When the band of the antisymmetric Hf-O stretch of O bonded to three Hf (mixed with the antisymmetric Hf-O stretch of O bonded to two Hf; skeletal bend at Hf bonded to seven O; one mode per cell) at the reacting site after the step HfCl3* → HfCl2* + Cl* (earlier: HfCl4 dissociates at its bond to Cl) on bare monoclinic HfO2 (-111) slab (supercell cross-section 1.3 nm²) is calculated with r²SCAN+rVV10 (remark: such values missed their lab check in r2SCAN+rVV10; the product may have lower forms; less sure, as it couples to atoms that were held), the ω_harm is 640 cm⁻¹. We ran PBEsol on the band of the bend of OH bonded to Hf and Si (one mode per cell) at the reacting site after the step Hf-O-H* + SiMe3(NMe2) → Hf-O-SiMe3* + HNMe2 (earlier: HfCl4 binds at O-H and loses Cl as HCl, then H2O replaces the grafted group's Cl with OH, releasing HCl (three times)) on α-cristobalite SiO2(101) with 4.9 single silanols per nm² (1.6 nm² cell) (remark: such values missed their lab check in r2SCAN+rVV10; another conformer than in r2SCAN+rVV10; the product may have lower forms) and found that its ω_harm is 947 cm⁻¹.